First-principles data

N in-diffusion saddle point for the mixed Al–Ir termination of IrAl(110), 5.9×10¹⁴ N atoms/cm² adlayer (3 per cell), weakest-bound atom, others on the surface, between most stable sites at ≤ 2.15 Å and 2.15–4.3 Å depth / rev-vdW-DF2 (remark: the layer reconstructs the surface, and other reconstructions may be lower) / vibrational wavenumber of N in the frozen host (lower of two modes normal to the path): 596 cm-1 / vibrational wavenumber of N in the frozen host (upper of two modes normal to the path): 899 cm-1
atomic N on the Mo/Si-terminated tetragonal MoSi2(110) surface, 1.9 N atoms/nm², most stable site / rev-vdW-DF2 / N vib. freq. (fixed host, min. of 3 modes): 197 cm-1 / middle of three vibrational eigenfrequencies with only the N atom free to move: 495 cm-1 / N vibrational frequency (highest of three modes, frozen lattice): 763 cm-1